Computed values

Within DFT (r2SCAN), Ca₂WO₅ (space group P2₁/c, no. 14) is found to have a mean Bader charge (Ca) of 1.61 e, a mean Bader charge (W) of 3.14 e and a mean Bader charge (O) of -1.27 e.